Calculated properties

At the r²SCAN+U level, V8SrO20 in P2, no. 3 shows a density ρ of 3.41 g/cm^3 and a signed distance to the hull of all other phases (positive above) of 19 meV atom⁻¹.

According to r²SCAN, PdNaGe in I-42m, no. 121 has a density ρ of 5.62 g/cm^3, a cohesive energy E_c of 3.37 eV per atom and an electronic DOS g(E_F) of 0.47 per eV per atom.

According to r²SCAN, Lu2Mn3Fe in Ama2 has a density ρ of 8.87 g/cm^3, a cohesive energy E_c of 3.88 eV per atom and an electronic DOS g(E_F) of 1.017 per eV per atom.

According to r²SCAN+rVV10, Tl3Cd2AsI4 in P-4m2 has a density ρ of 6.61 g/cm^3, a signed distance to the hull of all other phases (positive above) of 39 meV atom⁻¹ and a cohesive energy E_c of 2.41 eV per atom.

According to r²SCAN, TaLuSr2O6 in I4/m, no. 87 has a density ρ of 7.55 g/cm^3, a signed distance to the hull of all other phases (positive above) of 10 meV atom⁻¹ and a cohesive energy E_c of 6.76 eV per atom.

According to r²SCAN+D4, (C7H13N)(CBr4) in R3m has a density ρ of 2.25 g/cm^3 and a signed distance to the hull of all other phases (positive above) of 219 meV atom⁻¹.

According to r²SCAN, ReBe22 in Fd-3m has a density ρ of 3.37 g/cm^3, a signed distance to the hull of all other phases (positive above) of -4 meV atom⁻¹, a cohesive energy E_c of 4.03 eV per atom and an electronic DOS g(E_F) of 0.15 per eV per atom. Measurements on it find a density of 3.304 g/cm³ (X-ray density).

At the r²SCAN level, FeGeN2 in Pna21 shows a density ρ of 5.69 g/cm^3, a signed distance to the hull of all other phases (positive above) of 52 meV atom⁻¹ and a cohesive energy E_c of 4.63 eV per atom.

According to r²SCAN, VScAs in I4/mmm, no. 139 has a density ρ of 5.73 g/cm^3, a signed distance to the hull of all other phases (positive above) of 74 meV atom⁻¹, a cohesive energy E_c of 4.84 eV per atom and an electronic DOS g(E_F) of 0.63 per eV per atom.

According to r²SCAN+rVV10, CaNiC2N2 in R-3m, no. 166 has a density ρ of 2.65 g/cm^3, a signed distance to the hull of all other phases (positive above) of 432 meV atom⁻¹, a cohesive energy E_c of 5.63 eV per atom and an electronic DOS g(E_F) of 0.11 per eV per atom.

At the GGA-PBE level, MgLa3 in P4/mmm, no. 123 shows a density ρ of 5.36 g/cm^3, a signed distance to the hull of all other phases (positive above) of 12 meV atom⁻¹, a cohesive energy E_c of 3.60 eV per atom and an electronic DOS g(E_F) of 1.35 per eV per atom.

According to GGA-PBE, CuO in P42/mmc, no. 131 has a density ρ of 5.90 g/cm^3, a signed distance to the hull of all other phases (positive above) of -72 meV atom⁻¹, a cohesive energy E_c of 3.89 eV per atom and an electronic DOS g(E_F) of 0.55 per eV per atom. Experiment gives CuO (C2/c) a cohesive energy of 744.8 kJ/mol (298 K). Experiment gives CuO (monoclinic, C2/c) a density of 6.4 g/cm³ (298 K).

According to r²SCAN+rVV10, SnBrF3 in P4/mbm, no. 127 has a density ρ of 4.15 g/cm^3, a signed distance to the hull of all other phases (positive above) of 45 meV atom⁻¹ and a cohesive energy E_c of 3.67 eV per atom.

According to r²SCAN, NbIn3Te4 in I-43m, no. 217 has a density ρ of 5.55 g/cm^3, a signed distance to the hull of all other phases (positive above) of 210 meV atom⁻¹ and a cohesive energy E_c of 3.12 eV per atom.

At the GGA-PBE level, DyH2 in Fm-3m shows a density ρ of 7.76 g/cm^3 and an electronic DOS g(E_F) of 0.23 per eV per atom. In experiments on DyH2 (Fm-3m), the density is 7.76 g/cm³ (fluorite).

At the r²SCAN level, Mo3P in I-42m, no. 121 shows a density ρ of 9.16 g/cm^3, a signed distance to the hull of all other phases (positive above) of -2 meV atom⁻¹, a cohesive energy E_c of 5.43 eV per atom and an electronic DOS g(E_F) of 0.70 per eV per atom. When it is measured, the density is 9.07 g/cm³ (tetragonal).

At the r²SCAN level, GaNiZr in P-62m, no. 189 shows a density ρ of 7.82 g/cm^3, a signed distance to the hull of all other phases (positive above) of -45 meV atom⁻¹, a cohesive energy E_c of 5.09 eV per atom and an electronic DOS g(E_F) of 0.29 per eV per atom.

At the r²SCAN level, Ti3YBa2O8 in P4/mmm, no. 123 shows a density ρ of 5.88 g/cm^3, a signed distance to the hull of all other phases (positive above) of 27 meV atom⁻¹, a cohesive energy E_c of 6.52 eV per atom and an electronic DOS g(E_F) of 0.29 per eV per atom.

At the r²SCAN+rVV10 level, NaCo3O6 in C2/m shows a density ρ of 4.47 g/cm^3, a cohesive energy E_c of 4.70 eV per atom and an electronic DOS g(E_F) of 0.07 per eV per atom.

At the r²SCAN+rVV10 level, Tc2AcKO6 in P4/mmm, no. 123 shows a density ρ of 7.35 g/cm^3 and a cohesive energy E_c of 5.91 eV per atom.

According to r²SCAN+rVV10, CrAg2S3 in Cmc21, no. 36 has a density ρ of 4.89 g/cm^3, a signed distance to the hull of all other phases (positive above) of 169 meV atom⁻¹, a cohesive energy E_c of 3.57 eV per atom and an electronic DOS g(E_F) of 0.17 per eV per atom.

According to r²SCAN, Li2Ge2Se5 in C2, no. 5 has a density ρ of 4.00 g/cm^3, a signed distance to the hull of all other phases (positive above) of 28 meV atom⁻¹ and a cohesive energy E_c of 3.30 eV per atom.

According to r²SCAN, NiBa2Si2 in Cmcm, no. 63 has a density ρ of 4.87 g/cm^3, a signed distance to the hull of all other phases (positive above) of 54 meV atom⁻¹ and a cohesive energy E_c of 4.10 eV per atom.

At the GGA-PBE level, InPtU in P63/mmc, no. 194 shows a density ρ of 14.65 g/cm^3, a signed distance to the hull of all other phases (positive above) of 2 meV atom⁻¹, a cohesive energy E_c of 5.17 eV per atom and an electronic DOS g(E_F) of 1.04 per eV per atom.